Calculations on hexagonal CrV2WN4 (P-6m2) (uniaxial ε_[0001] = +3%, ε_⊥ = 0) with r²SCAN yield an electronic density of states near the Fermi level (within about 0.2 eV) of 0.591 states/eV per atom, a strain energy E_s of 20.24 meV per atom and an axial stress under uniaxial loading (tensile positive) of 23.96 GPa.

With TASK, we obtain for rhombohedral Pb3ZnSTe3 (R3m) an effective mass of electrons of 1.30 m0.

Calculations on orthorhombic BaZnAlGa2 (Imm2) with PET-OMAD-S (machine-learned potential) yield an average volume per atom of 21.4 Å³ per atom.

Calculations on LaPdMnGe2 (I-4m2) (spins parallel) with MS-PBEl yield an electronic density of states near the Fermi level (within about 0.4 eV) of 0.395 states/eV per atom, a DOS spin polarization near E_F of 4.44 % and a largest atomic spin magnetic moment of 3.731 Bohr magnetons.

With r²SCAN, we obtain for trigonal BaHfN2O8 (P-3m1) a formation energy per atom of -1.43 eV atom⁻¹.

Calculations on monoclinic CrV3P4 (Pm) (+2% isotropic strain within the (001) plane) with PET-MAD-S 1.6 (machine-learned potential) yield a strain energy E_s of 8.736 meV per atom and an average in-plane normal stress (+ tensile, − compressive) of 5.185 GPa.

With r²SCAN, we obtain for cubic Ba6SnO8 (Fm-3m) (-3% isotropic strain within the (001) plane) a theoretical energy band gap of 1.78 eV.

With r²SCAN, we obtain for MoRu5 (Cmmm) (remark: doubtful: it includes the strain energy of another functional's geometry) a formation energy per atom of 0.07 eV atom⁻¹.

Calculations on orthorhombic W2Ag (Fmmm) with PET-OMAD-S (machine-learned potential) (remark: without LO-TO splitting) yield a highest Γ-point phonon frequency of 182 cm^-1.

With HSE06+D3, we obtain for BiSe2 (C2/m) (-1.2% uniaxial strain along [010]) a theoretical E_g (direct) of 1.335 eV, a strain energy E_s of 0.801 meV per atom and an axial stress under uniaxial loading (tensile positive) of -0.736 GPa.

With MS2, we obtain for tetragonal SrCaHf2O6 (P4/mmm) an average volume per atom of 13.6 Å³ per atom.

Calculations on trigonal KPtO6I (P312) with MACE-MPA-0 (machine-learned potential) yield a lowest zone-centre optic mode frequency (negative when imaginary) of 93.27 cm^-1.